Simulation summary

Within LAK on r2SCAN geometries, an In atom (bonded to 5 O; 2.27 Å from the defect) at an O vacancy (charge +2; the missing O was bonded to 3 In and 1 Ga; nearest metals In at 2.2 Å, In at 2.3 Å, Ga at 2.4 Å, In at 2.5 Å and In at 3.3 Å) in amorphous indium gallium zinc oxide with an atomic ratio of In:Ga:Zn = 2:1:1 (remark: such values missed their lab check, which had only other elements; a learned potential made the glass) is found to have a quadrupole coupling C_Q of ¹¹⁵In of 347 MHz.

Within harmonic transition-state theory on RPBE//rev-vdW-DF2, the reaction Si2Cl6* → 2 SiCl3* on Si-terminated PtSi(011) (axes b < a < c) precovered with 3.8 PF3 per nm² (A = 1.58 nm²) (remark: the layer has a lower arrangement that the search missed; the surface itself rearranges; only an estimate, as no saddle converged; may be too fast, as any rise to the separated fragments isn't counted; the reactant is unbound in this method, so this means little) is found to have a log10 of the forward rate constant in s⁻¹ (200 °C) of -20.2, a log10 of the forward rate constant in s⁻¹ (300 °C) of -14.7 and a log10 of the forward rate constant in s⁻¹ (400 °C) of -10.8.

Within RPBE//r2SCAN+rVV10, initially bare hexagonal La2O3(0001), after adsorbing 11.6 HF per nm² (1.20 nm² cell) (remark: a rebuilt layer, which a real surface needn't reach) is found to have a shift of the vacuum level from the unmodified surface (against the potential deep in the slab) of -0.26 eV.

Within optB86b-vdW, a bilayer of GaSe-type Ga2SSe (Se-Ga-Ga-S from the bottom) on ZrS2 in AbC CbbC stacking (sites lettered from the bottom, anions in capitals, strained to a common lattice) (remark: not checked against measurements) is found to have an electrostatic potential step (vacuum above minus below) of -50.0 mV.

Within HSE, Ag incorporated on the Ge sublattice (Ag<sub>Ge</sub>) in rutile GeO<sub>2</sub> (charge 0, spin 1/2, about D2h symmetry, nucleus: Ge with 6 O at 1.82 to 1.92 Å, 3.48 Å from the atom with the most spin, mean of 4 alike) (remark: the isotropic part lacks core polarization) is found to have a principal ⁷³Ge hyperfine value (smallest in size) of -0.22 MHz, a principal ⁷³Ge hyperfine value (middle in size) of 0.91 MHz and a principal ⁷³Ge hyperfine value (largest in size) of 0.96 MHz.

An O atom (bonded to 3 Ga; 3.06 Å from the defect) at an O vacancy (charge +2; the missing O was bonded to 1 Ga and 3 Zn; nearest metals Ga at 2.0 Å, Zn at 2.1 Å, Zn at 2.7 Å, Zn at 2.8 Å and Ga at 3.4 Å) in amorphous indium gallium zinc oxide with an atomic ratio of In:Ga:Zn = 1:3:6 was studied in r²SCAN (remark: not checked against measurements; a learned potential made the glass; without the cell's charged background, about 0.2 eV higher per unit of positive charge; with the core hole its sign may differ), where its initial-state O 1s binding-energy shift (relative to its element's mean in the defect-free film) equals 0.43 eV and its initial-state O 1s binding-energy shift (relative to the same atom without the defect) equals -0.08 eV.

Within ωB97M-V/SMD//B3LYP-D4, the first transition state in the aqueous cleavage of the Si-O bond of SiF3-OAl(OH)3⁻ (a cluster model of a silicate of Al) by H3PO4 (3 further explicit waters, etchant at 1 mol/L, associative path; at this point: Si-O forms) is found to have a Si-O Wiberg bond order (bond to the leaving group) of 0.86, an intrinsic atomic orbital charge on the central Si of 2.03 e, an intrinsic atomic orbital charge on the leaving O of -1.06 e and a Si-O Wiberg bond order (forming bond) of 0.24.

Within RPBE, Co substituting for Sc at the Σ5 (310)[001] symmetric tilt grain boundary in L12 Al3Sc (0.95 solute atoms per nm²) (remark: not checked against measurements) is found to have a segregation energy from the same sort of site in bulk Al3Sc (negative if bound) (most stable site) of -1.28 eV.

Within HSE06 on r2SCAN+rVV10 geometries, wurtzite GaN co-doped with Zn (4.17% of cation sites) and Ge (4.17% of cation sites) (0 GPa, one Ga<sub>44</sub>Zn<sub>2</sub>Ge<sub>2</sub>N<sub>48</sub> quasirandom supercell, lowest of the unconstrained ferroelectric switching paths found, 48 formula units) is found to have a calculated band gap (at the transition state) of 2.9 eV.

Within RPBE//rev-vdW-DF2, the dissociation of adsorbed Al(CH<sub>3</sub>)<sub>2</sub>Cl into adsorbed Al(CH<sub>3</sub>)<sub>2</sub> and Cl on PF<sub>3</sub>-precovered Al/Ir-terminated IrAl(110) (2.9 PF<sub>3</sub>/nm²) (A = 1.02 nm²) (remark: no saddle was found on the path) is found to have an energy of the proposed path's top relative to the gas-phase reactant of 0.33 eV.

Ta(CH<sub>3</sub>)<sub>3</sub>Cl<sub>2</sub>* dissociation into Ta(CH<sub>3</sub>)<sub>3</sub>Cl* and Cl* on Si-terminated TaSi<sub>2</sub>(10-12) with 6.5 preadsorbed I atoms per nm² (A = 1.53 nm²) was studied in r2SCAN+rVV10//rev-vdW-DF2 (remark: the same calculation in rev-vdW-DF2 missed its lab check on clean surfaces' barriers; the saddle has no imaginary mode on a rigid slab; the surface itself rearranges; the layer rearranges into a higher form than its reference, and a lower one may exist; the search may have missed a lower arrangement of the layer; the saddle is mainly another motion than the bond's breaking), where its energy of the transition state relative to the gas-phase reactant equals 1.18 eV.

Within r²SCAN, polar orthorhombic (Pca21) HfO<sub>2</sub> with Y on 3.12% of the cation sites and P on 3.12% of the cation sites (zero stress, single Hf<sub>30</sub>YPO<sub>64</sub> SQS cell, homogeneous polarization switching with polar and spacer layers interchanged) (remark: the same calculation in r2SCAN+rVV10 missed its lab check; another path to the same state is lower; real films switch at far lower fields) is found to have an intrinsic coercive field from the path's steepest slope (forward) of 14.2 MV/cm and an intrinsic coercive field from the path's steepest slope (backward) of 16.3 MV/cm.

Ge incorporated on the Si sublattice complexed with vanadium incorporated on the Si sublattice in 4H-SiC in P6<sub>3</sub>mc (4H polytype, charge 0, spin 1/2, on the hexagonal site of Si and the quasi-cubic site of Si, about Cs symmetry, nucleus: Si with 4 C at 1.86 to 1.89 Å, 3.09 Å from the atom with the most spin, mean of 2 alike) was studied in PBEsol on HSE06 geometries (remark: the isotropic part lacks core polarization), where its isotropic ²⁹Si hyperfine coupling a equals -35.4 MHz and its axial ²⁹Si hyperfine coupling b (A∥ = a + 2b) equals -1.61 MHz.

a shorted capacitor of wurtzite AlN (0001) between Ag(001) electrodes (8 cation planes thick, fcc Ag strained to fit the film, abrupt single-domain model, planes counted from the interface that the polarization points away from) was studied in r2SCAN+rVV10 (remark: not checked against measurements; the electrode is strained by up to 7.0%; an electrode reconstructed), where its out-of-plane polar cation-anion offset in cation plane 1 equals 0.53 Å, its out-of-plane polar cation-anion offset in cation plane 2 equals 0.56 Å, its out-of-plane polar cation-anion offset in cation plane 3 equals 0.56 Å, its out-of-plane polar cation-anion offset in cation plane 4 equals 0.56 Å, its out-of-plane polar cation-anion offset in cation plane 5 equals 0.56 Å and its out-of-plane polar cation-anion offset in cation plane 6 equals 0.56 Å.

The band of the bend of GeH bonded to Ge and two Si (mixed with the wag of AsH2 bonded to Ge; 2 modes per cell) at the reacting site after the step AsH3(g) → AsH2* + H* (at two bonded surface atoms (bare Ge and bare Ge)) on otherwise hydrogen-terminated Si(110) surface (simulation cell of 1.3 nm²) was studied in r2SCAN+rVV10 (remark: the product may have lower forms), where its harmonic wavenumber (intensity-weighted mean) equals 579 cm-1 and its harmonic wavenumber with D in place of H equals 417 cm-1.

Within PBEsol ΔSCF on r2SCAN+rVV10 geometries, a surface Ge atom (bonded to H and 2 Ge, and to O of the adsorbate; 1.5 Å below the adsorbate-free surface's top heavy atom) beside reacted N2O (split into N2 (with no bond to the surface) and O (on Ge)) on germanium (100) surface (2×1) whose dimers each carry one hydrogen atom and one OH group, with all the groups on the same side of the row (at a coverage of 0.78/nm²) (remark: a 3p hole stands in for the 3d one; other products may be lower) is found to have a core-level Ge 3d5/2 binding energy (from the vacuum level of the adsorbate-free surface, calibrated to one measured line) of 34.51 eV and a core-level Ge 3d5/2 binding-energy shift (relative to the substrate's own line) of 0.64 eV.

Within DLPNO-CCSD(T)/CBS//B3LYP-D4 plus ωB97M-V/SMD solvation, HF attack on a GeH<sub>2</sub>(SiH<sub>3</sub>)-SiH<sub>3</sub> cluster representing SiGe with Ge–Si bond rupture in aqueous medium (without additional explicit water molecules, etchant 1 mol L⁻¹, direct path (no adduct)) (remark: this method missed its lab check) is found to have a Gibbs energy of the reactant complex relative to the separated reactants (25 °C) of 23.0 kJ/mol, a Gibbs energy of the transition state relative to the separated reactants (Ge-F forms, Ge-Si breaks and H transfer, 25 °C) of 210.1 kJ/mol and a Gibbs energy of the product complex relative to the separated reactants (25 °C) of 2.8 kJ/mol.

Within HSE, Cu incorporated on the Mg sublattice (Cu<sub>Mg</sub>) in MgO in Fm-3m (charge 0, spin 1/2, about D4h symmetry, nucleus: O with 1 Cu at 2.03 Å and 5 Mg at 2.11 to 2.17 Å, 2.03 Å from the atom with the most spin, mean of 2 alike) is found to have a net p spin on the atom (in its PAW sphere) of 0.060 electrons.

an isolated Na adatom on Ir(111) was studied in r2SCAN+rVV10, where its distance to the nearest Ir atom (at its lowest site) equals 3.00 Å, its height above the clean surface's outermost atom (at its lowest site) equals 2.55 Å, its Bader charge (at its lowest site) equals 0.87 e, its magnitude of its Hirshfeld spin moment (at its lowest site) equals 0.00 μB and its energy in the hcp hollow less that in the fcc hollow equals -0.008 eV.

Within RPBE//rev-vdW-DF2, CH<sub>3</sub>CH(CH<sub>3</sub>)NH<sub>2</sub>(ads) → CH<sub>3</sub>CH(CH<sub>3</sub>)NH(ads) + H(ads) on Al-terminated NiAl(100) is found to have an activation barrier from the adsorbed reactant of 0.90 eV and an energy of the transition state relative to the gas-phase reactant of 0.08 eV.

An O atom (bonded to 3 Hf at 2.06 to 2.12 Å; 3.3 Å from the defect's centre; 1.8 Å into the amorphous HfO2 from the interface) at interstitial O (charge -2; 1.1 Å into the amorphous InGaZnO4 from the interface) in a stack of a-HfO<sub>2</sub> on a-InGaZnO<sub>4</sub> was studied in r2SCAN ΔSCF on HSE06 geometries (remark: atoms' shifts narrowly missed their lab check; one small model of the interface; includes a wider rearrangement of the stack; atoms move off their sites), where its core-level O 1s binding-energy shift (relative to the mean line inside the amorphous HfO2 without the defect) equals -0.38 eV.

Ge at the hcp Ru Σ13 (31-40)[0001] symmetric tilt boundary (solute on the Ru site 0.9 Å away from the interface plane, boundary area of 0.83 nm² per solute atom) was studied in r²SCAN (remark: this method missed its lab check), where its segregation energy from a substitutional site in bulk Ru (negative if bound) equals -0.59 eV.

Within HSE06 on r2SCAN geometries, a Ga atom (bonded to 4 O; 2.52 Å from the defect) at interstitial H (charge -1; as H on metal; nearest metals Ga at 1.6 Å, Zn at 2.2 Å, Ga at 2.5 Å, Zn at 2.9 Å and Zn at 3.0 Å) in amorphous Ga-Zn mixed oxide with a molar Ga-to-Zn ratio of 1:1 (remark: such values missed their lab check; a learned potential made the glass; usually not the lowest form at this charge) is found to have a quadrupole coupling C_Q of ⁷¹Ga of 23.3 MHz.

Within DD-RSH-CAM, Pt in an interstitial position (Pt<sub>i</sub>) in zincblende GaP is found to have a distance from the Pt atom to its nearest neighbour, P (charge +2) of 2.32 Å, a distance from the Pt atom to its nearest neighbour, P (charge +1) of 2.30 Å and a distance from the Pt atom to its nearest neighbour, P (charge 0) of 2.34 Å.

Br:CdS in the wurtzite (P6₃mc) structure at [Br] = 5.5×10²⁰ cm⁻³, i.e. 2.78% of the S sites (ordered neutral dopants, r2SCAN+rVV10 lattice parameters of the pristine host, spin-orbit coupling neglected) was studied in HSE06 on r2SCAN geometries (remark: not checked against measurements), where its shift of the valence band edge on doping (aligned at the host's cores) equals -0.030 eV, its spectral weight kept by the valence band edge equals 95 %, its share of the valence band edge on Br equals 0.4 %, its shift of the conduction band edge on doping (aligned at the host's cores) equals -0.101 eV, its spectral weight kept by the conduction band edge equals 100 % and its share of the conduction band edge on Br equals 0.8 %.

the aqueous cleavage of the Si-N bond of Si(NHSiH3)2(NH2)-NH2 (a cluster model of silicon nitride) by HF with H3PO4 (3 further explicit waters, etchant at 1 mol/L, its parts already together, associative path) was studied in PBE0-D3(BJ)/SMD//B3LYP-D4 (remark: this method missed its lab check; the change with temperature is unreliable; ωB97M-V's Si-N barriers are far below those from measured etch rates), where its log10 of the Eyring rate per bond in s⁻¹ (80 °C, 1 mol/L of preassociated etchant) equals 6.7 and its log10 of the Eyring rate per bond in s⁻¹ (160 °C, 1 mol/L of preassociated etchant) equals 8.2.

Within r²SCAN, an O atom (bonded to 1 In, 1 Ga and 2 Zn; 3.35 Å from the defect) at interstitial H (charge +1; as a hydroxyl; nearest metals Ga at 2.3 Å, Ga at 2.6 Å, In at 2.8 Å, Zn at 2.9 Å and In at 3.0 Å) in a-InGaZnO<sub>4</sub> obtained at a quenching rate of 3 K ps⁻¹ (remark: not checked against measurements; a learned potential made the glass; includes a lasting rearrangement of the glass; without the cell's charged background, about 0.2 eV higher per unit of positive charge; with the core hole its sign may differ) is found to have an initial-state O 1s binding-energy shift (relative to its element's mean in the defect-free film) of 0.19 eV and an initial-state O 1s binding-energy shift (relative to the same atom without the defect) of -0.26 eV.

an intermediate of the gas-phase oxidative addition Ru(Me-amd)2(CO) + CH4 → RuH(Me-amd)2(CH3)(CO) (singlet, with both the old and the new bonds; Me-amd: N,N'-dimethylacetamidinate) was studied in ωB97X-D3(BJ), where its entropy at 298 K and 1 bar relative to the separated reactants equals -128.9 J/(mol K) and its total Hirshfeld charge on the first reactant's atoms equals -0.04 e.

Within PBEsol on r2SCAN geometries, Os incorporated on the Rh sublattice (Os<sub>Rh</sub>) in RhSi in Pnma (chemical potentials bounded by the elemental phases or spontaneous vacancy formation, competing compounds not considered) (remark: not checked against measurements) is found to have a solution energy (Rh-rich, Os from bulk Os) of 1.06 eV and a solution energy (Si-rich, Os from bulk Os) of -0.72 eV.

an O vacancy near the Si(110)/nitrided SiO<sub>2</sub> interface (distance to interface 1 = 0.6 Å, in a-SiO<sub>2</sub>, Si coordination number 2) was studied in HSE (remark: one site in one model), where its net spin moment (charge state 0) equals 0.00 μB and its shortest distance across the vacancy, Si-Si (charge state 0) equals 2.44 Å.

an N vacancy near the interface of Al2O3 on Al0.25Ga0.75N(0001) (6.1 Å into the Al0.25Ga0.75N from interface 2, the N face, (000-1), of Al0.25Ga0.75N against Al2O3, at a site bonded to 4 Ga) was studied in HISS (remark: one site in one model; not converged with the cell's size; the same calculation in HSE06 missed its lab check), where its transition level above valence band of Al0.25Ga0.75N (+3/+1) equals 1.43 eV.

C incorporated on the S sublattice (C<sub>S</sub>) in 2H-MoS<sub>2</sub> (2H polytype, at the measured lattice, charge -1, C3v symmetry, local vibrational mode: the highest of 2, 2-fold degenerate) was studied in RPBE, where its harmonic wavenumber equals 583 cm-1.